formula & symmetry & case & theory & configurational energy relative to the ordered P-3m1 structure containing 10% unlike pairs [meV atom⁻¹] \\
\hline
LuHBrI & No. 164 & P-3m1 order with 25% unlike pairs & rev-vdW-DF2 & 0.219 \\